Q: What does DFT (r2SCAN) give for tetragonal Ta<sub>3</sub>Ru<sub>4</sub>Cu<sub>2</sub>(0 0 1) surface (space group I4/mmm, No. 139)?
A: The surface energy is 1.92 J/m².

Q: What does r2SCAN+rVV10 give for beta-germanium diselenide?
A: The shear modulus is 10 GPa and the Young's modulus is 24 GPa.
Measurements on GeSe2 (amorphous) find a shear modulus of 10 GPa and a Young's modulus of 27.5 GPa.

Task: estimate the DFT (r2SCAN) result for trigonal Ta<sub>2</sub>Ru<sub>4</sub>SnGe(01-11) surface (space group P-3m1, No. 164) (remark: perhaps lowered by a distortion).
Answer: surface energy 1.80 J/m²

Q: What does RPBE give for rhombohedral Fe<sub>6</sub>CoGe(0001) surface (space group R-3m, No. 166) (slab: large)?
A: The adsorption energy of H by RPBE is -0.37 eV, the adsorption energy of N by RPBE is -0.51 eV and the adsorption energy of H less that of N by RPBE is 0.14 eV.